Formula & System & Functional & Remark & Result \\
\hline
pristine amorphous Al$_2$O$_3$ & MoF6 adsorbed, 1.11 nm² surface unit cell & r2SCAN+rVV10 & one patch of a glass that a learned potential made; the adsorbed molecule has a nearly broken bond & nearest-neighbor distance from the molecule's F to surface Al 1.73 angstrom; nearest-neighbor distance from the molecule's Mo to surface O 1.90 angstrom; maximum Mo-F bond elongation upon adsorption 22 %; q$_{Bader}$ of the adsorbed molecule -0.51 e \\
Mo vacancy on Al/Mo-terminated A15 Mo3Al(100) & lowest-energy termination, no surface reconstruction & RPBE & not checked against measurements; this ideal face wouldn't be stable in equilibrium & E$_f$^eff at 300 °C (relative to stoichiometric bulk) 0.94 eV \\